- amorphous indium zinc oxide with an atomic In:Zn ratio of 5:1, 10 non-hydroxyl O atoms (those within 4 Å of the defect) at interstitial H (charge -1; as a hydroxyl; nearest metals Zn at 2.1 Å, In at 2.5 Å, In at 2.5 Å, In at 2.6 Å and In at 3.2 Å): r2SCAN meta-GGA (remark: not checked against measurements; a learned potential made the glass; it may ionize in a larger cell; metals trap two of the electrons, and in HSE06 such forms are almost never as stable as charge +1; without the cell's charged background, about 0.2 eV higher per unit of positive charge) average O 1s XPS binding-energy shift (initial-state approximation, referenced to the same atoms without the defect) 0.00 eV